First-principles data

Compound, Theory, Energy from the start [eV]
"Si: the Si(001) surface with 1 Cl and 2 Ge added, structure a90a2f", PBEsol, -1.09